At the r2SCAN level, the (10-11) surface of Hf2ZnAl3 in R-3m shows a surface formation energy of 1.79 J m-2. At the r2SCAN level, the (10-10) surface of Ca3Ni2In3 in P-62m (treated as non-magnetic) shows a surface formation energy of 0.78 J m-2. According to r²SCAN+rVV10, the (111) surface of ordered GaSb0.125As0.875 in F-43m (remark: may be polar) has a surface formation energy of 1.11 J m-2. According to r2SCAN, the (110) surface of SrNbO3 in Pnma has a surface formation energy of 1.47 J m-2. According to r2SCAN, the (100) surface of Zn2Ti3O8 in P4_332 has a surface formation energy of 1.03 J m-2. At the r2SCAN level, the (010) surface of MgNiIn4 in Cmcm (no spin) shows a surface formation energy of 0.63 J m-2. At the r2SCAN level, the (101) surface of Cd3Se2S in Cc shows a surface formation energy of 0.40 J m-2. According to r2SCAN, the (110) surface of ScMg2Ag in F-43m has a surface formation energy of 1.05 J m-2. At the r2SCAN level, the (10-13) surface of LaMgNi2Ge2 in P-3m1 (treated as non-magnetic) shows a surface formation energy of 1.24 J m-2. According to r2SCAN, the (111) surface of Ta3Re in Fm-3m has a surface formation energy of 3.28 J m-2. According to r²SCAN+rVV10, the (111) surface of TiTaOs2 in Fm-3m has a surface formation energy of 3.20 J m-2. According to r2SCAN, the (001) surface of Hf3N4 in Cmcm has a surface formation energy of 1.53 J m-2. At the r²SCAN+rVV10 level, the (201) surface of ZrNi4As2 in P4_2/mnm shows a surface formation energy of 1.93 J m-2. At the PBEsol level, the (101) surface of V5GeSi2 in I4/mcm shows a surface formation energy of 2.80 J m-2. According to r2SCAN, the (21-31) surface of YMgAl in P-62m has a surface formation energy of 1.26 J m-2. At the r2SCAN level, the (023) surface of BaNb2O6 in C222_1 shows a surface formation energy of 0.96 J m-2.